formula, space group, case, theory, remark, result
o-HfO2, Pca2_1, "Sc incorporated on the Hf sublattice adjacent to interstitial H, charge -1, spin 1/2, about C1 symmetry, nucleus: O with 4 Hf at 2.11 to 2.27 Å, 2.7 Å from the atom with the most spin", DD-PBE0 on HSE06 geometries, "this charge is never the stable one; the electron may be partly the host's own; the sign means little, as η is near 1", quadrupole coupling eQVzz/h of ¹⁷O -1.14 MHz
zircon (ZrSiO4), -, "F incorporated on the O sublattice adjacent to F incorporated on the O sublattice, charge +1, spin 1/2, about C2 symmetry, nucleus: O with 1 Si at 1.63 Å and 2 Zr at 2.14 to 2.25 Å, 4.28 Å from the atom with the most spin, mean of 2 alike", r2SCAN on HSE06 geometries, this charge is never the stable one, quadrupole coupling eQVzz/h of ¹⁷O -2.56 MHz; net spin on the atom (in its Voronoi cell) 0.001 electrons
alpha-Al2O3, R-3c, "C incorporated on the Al sublattice adjacent to Zn incorporated on the Al sublattice, charge +2, spin 1, about C1 symmetry, nucleus: O with 3 Al at 1.86 to 2.06 Å, 2.73 Å from the atom with the most spin", r2SCAN on HSE06 geometries, -, quadrupole coupling eQVzz/h of ¹⁷O -10.6 MHz; net spin on the atom (in its Voronoi cell) 0.676 electrons
ordered Hf0.5Zr0.5O2, Pc, "Al incorporated on the Zr sublattice adjacent to W incorporated on the Hf sublattice, polar orthorhombic phase, Hf and Zr in alternate (001) planes, charge -3, spin 1, about C1 symmetry, nucleus: O with 1 Al at 1.83 Å, 1 W at 2.09 Å and 1 Zr at 2.12 Å, 2.09 Å from the atom with the most spin", HSE, "the sign means little, as η is near 1", quadrupole coupling eQVzz/h of ¹⁷O 2.99 MHz; field-gradient asymmetry η 0.95